Simulation summary

1. YTi₂Co₂ (space group No. 139): DFT (r2SCAN) density of states within about 0.4 eV of the Fermi energy 0.785 states/eV per atom
2. La₂Cu₃Ga (space group No. 69), palladium incorporated on the copper sublattice (Pd_{Cu}) (site 2 of 2), 8.33% Pd-doped: DFT (PBEsol) density of states within about 0.4 eV of the Fermi energy 0.785 states/eV per atom
3. SnMoS2Se2 (space group P1), P substituting for S (site 1 of 4), 1 in 12: HISS density of states within about 0.4 eV of the Fermi energy 0.173 states/eV per atom
4. NiAgAl3 (space group P3m1), neutral Ag vacancy, 45-atom cell: optB88-vdW density of states within about 0.4 eV of the Fermi energy 0.227 states/eV per atom
5. Cr3Si-type triniobium aluminide, platinum incorporated on the aluminum sublattice (Pt_{Al}), 25% Pt-doped: DFT-LDA density of states within about 0.4 eV of the Fermi energy 1.020 states/eV per atom
6. Lu₅Sn₃O (space group No. 69), nitrogen incorporated on the oxygen sublattice (N_{O}), 1 in every 4 substituted: r2SCAN+SOC density of states within about 0.4 eV of the Fermi energy 0.516 states/eV per atom
7. TaPt₉Cu₂ (space group No. 123), niobium incorporated on the tantalum sublattice (Nb_{Ta}), 1 in every 4 substituted: HSE12 density of states within about 0.4 eV of the Fermi energy 0.579 states/eV per atom
8. Hf₆ZrCN₆ (space group No. 160), neutral vacant nitrogen site (Va_{N}) (site 6 of 6), periodic cell with 42 atoms: DFT (r2SCAN) density of states within about 0.4 eV of the Fermi energy 0.279 states/eV per atom